DFT results

Formula	Symmetry	System	Theory	CBM effective mass [m₀]
Hf3ZrO8	Pmm2	+1.6% biaxial strain in the (100) plane, other dimensions held	PBE	1.06
monoclinic YScTa2O8	P2	-	PBE	2.50
Sb2Se2Te	-	sheet	PBEsol	0.11
tetragonal LiBaGaP2	I-4m2	-2% uniaxial strain parallel to [001]	GLLB-SC	0.36